An Al atom (in C6H19AlN3; bonded to 3 N, and to O of the surface) of reacted Al(NMe2)3 (turned into C6H19AlN3 (with H from the slab, on Hf and O)) on a-HfO2 with OH coverage of 6.7 nm⁻² (coverage 0.84 per nm²) was studied in r²SCAN+rVV10 (remark: one small patch, and a learned potential made the glass; other products may be lower), where its d_min(Al–N) equals 1.79 Å, its max. Al-N bond distance equals 1.96 Å, its aluminum–oxygen bond distance to the surface equals 1.74 Å and its perpendicular height above the outermost heavy atom of the adsorbate-free substrate equals 1.4 Å.
Hafnium replacing germanium next to silicon replacing germanium in quartz-type GeO2 (charge +1, spin 1/2, about C1 symmetry, nucleus: Ge with 4 O at 1.73 to 1.74 Å, 4.4 Å from the atom with the most spin) was studied in PBEsol on HSE06 geometries (remark: HSE06, which gave the structure, may spread the hole too far; the isotropic part lacks core polarization), where its ⁷³Ge isotropic HF parameter a equals 2.20 MHz and its uniaxial part (A∥ − A_iso)/2 of the Ge-73 hyperfine tensor equals -0.03 MHz.
Within r²SCAN, a tellurium vacancy in TeZn (net spin 0 μB at charge +2 and 1 μB at charge +1) (remark: one charge is never the lowest (negative U); one vibration describes it poorly; such barriers missed their lab check, and real ones can be far lower) is found to have a classical e⁻ capture barrier (CCD curve crossing, q_initial = +2) of 0.00 eV, an electron capture barrier from Marcus theory (initial charge state +2) of 0.01 eV, a classical thermal barrier for hole capture from the 1D configuration-coordinate model, starting charge state +1 of 0.03 eV and a Marcus barrier height for hole trapping at the defect with charge +1 of 0.09 eV.
the transfer of one hydrogen atom from HCOOH* to the surface, leaving HCOO*, on Ir(211) initially covered with 1.6 EtCp groups/nm² (1.82 nm² cell) was studied in RPBE//rev-vdW-DF2 (remark: not checked against measurements), where its reaction energy at infinite separation of the adsorbed species equals -1.18 eV.
Within r²SCAN-D4/SMD//B3LYP-D4, the aqueous cleavage of the Ge-O bond of Ge(OH)3-OSiH3 (a cluster model of SiGe's oxide) by HF (1 further explicit water, etchant at 1 mol/L, associative path) (remark: this method missed its lab check; the change with temperature is unreliable) is found to have a log10 of the per-bond transition state theory rate in s⁻¹ at 80 °C in 1 M etchant of 6.3.
Within HSE06-D3(BJ)//r²SCAN+rVV10 with a CCSD(T) cluster correction, the reaction Ge-O-H* + TiCl4 → Ge-O-TiCl3* + HCl (next cycle's ligand exchange; following O-H* + GeCl4 → O-GeCl3* + HCl and then O-GeCl3* + H2O → O-GeCl2(OH)* + HCl and then O-GeCl2(OH)* + H2O → O-GeCl(OH)2* + HCl and then O-GeCl(OH)2* + H2O → O-Ge(OH)3* + HCl; the grafted Ge is bonded to one O of the surface) on (101) face of α-cristobalite (SiO2) bearing 4.9 single silanols (≡Si–OH) per square nanometre (1.63 nm² cell) (remark: not checked against measurements) is found to have a reactant adsorption energy (negative if bound) of -0.86 eV, an energy of reaction ΔEr (reactants and products both separated) of -0.42 eV, an energy of the adsorbed products relative to the separated reactants, prior to desorption of -0.93 eV and a gaseous product desorption energy of 0.51 eV.
Within DD-r²SCAN, technetium replacing zirconium in baddeleyite (O2Zr) (net spin 2 μB at charge -3 and 1 μB at charge -4, in a metastable form at charge -4) (remark: one charge is never the lowest (negative U); the spin is unsure; the host also self-traps holes; such values missed their lab check) is found to have a vertical PL energy, valence band hole captured by the defect at q = -4 of 4.41 eV.
Within RPBE, grain boundary diffusion of Ca along the Σ5 (310)[001] symmetric tilt grain boundary in fcc Rh (remark: the same calculation in r2SCAN missed its lab check) is found to have a segregation energy from the Rh lattice interior, most stable bulk site as reference (negative = stable segregation) of -1.69 eV.